Simulation summary

At the OFR2 level, Al3Ga3Ni2Ru4 (#139) shows a calculated energy band gap of 0.0 eV.
According to DFT (LDA), MgO8S2Sr (#148) (on the lattice of BaMgS2O8) has a calculated energy band gap of 5.5 eV.
At the DFT-HSE06 level, CSi5 (#119) (+1.5% biaxial strain in the (001) plane) (remark: doubtful) shows a calculated energy band gap of 0.2 eV.
According to rVV10, Ca3Sb2S4Te2 (R-3m) (+1.5% biaxial strain in the (0001) plane, other dimensions held) has a calculated energy band gap of 0.9 eV.
At the DD-RSH-CAM+SOC level, Tl2CdZnF6 (P4/mmm) (+2.4% biaxial strain in the (001) plane, other dimensions held) shows a calculated energy band gap of 6.5 eV.
According to r2SCAN+D3(BJ), Cs4BeAs2 (R-3m) has a calculated energy band gap of 1.2 eV.
At the DFT-HSE06 level, GeSi2Sn3 (#8) shows a calculated energy band gap of 0.7 eV.
According to DFT-r2SCAN, CaPtAl2 (R3m) has a calculated energy band gap of 0.0 eV.